TiNbP$_2$ (space group No. 164) by PBEsol => K$_0$ 167 GPa
LiFeZrSnO$_6$ (space group No. 146) by rigid-ion Morse (force field) (remark: not the ground state) => K$_0$ 158 GPa
InGaAs$_2$O$_8$ (space group No. 71) by LDA => K$_0$ 210 GPa
Ga$_2$Al$_3$Se$_8$ (space group No. 12) by MACE-MPA-0 (machine-learned potential) => K$_0$ 51 GPa
In$_2$PdNi (space group No. 123) by vdW-DF2 => K$_0$ 73 GPa
TiNiSi$_4$ (space group No. 166) by PET-OMat-S (machine-learned potential) => K$_0$ 122 GPa
Mg$_2$V$_2$I$_3$Br$_5$ (space group No. 8) by PET-OMat-S+D3(BJ) (machine-learned potential) (remark: not the ground state) => K$_0$ 21 GPa
GaIn$_4$BAs$_6$ (space group No. 8) by PBEsol => K$_0$ 62 GPa
MgZrPdCu (space group F-43m) by PBEsol => K$_0$ 122 GPa
InGa3Sb2As2 (space group P3m1) by PBEsol => K$_0$ 56 GPa
La$_2$SnSi$_3$Sb$_2$ (space group No. 69) by PBEsol => K$_0$ 72 GPa
MgBeSe$_2$ (space group No. 122) by SG4 => K$_0$ 62 GPa